{"compound": "CaMg2P2O8", "space_group": "P-3", "method": "mBJ", "calculated band gap [eV]": 8.09}
{"compound": "Be2MgP2", "space_group": "P-3m1, no. 164", "method": "AK13", "calculated band gap [eV]": 1.86}
{"compound": "BaCa2Sr3F6", "space_group": "C2/m", "method": "DFT-r2SCAN", "calculated band gap [eV]": 0.00}
{"compound": "BrCoO6Sr", "space_group": "P312, no. 149", "system": "uniaxial strain ε = +0.5% along [0001]", "method": "DD-RSH-CAM", "calculated band gap [eV]": 4.68}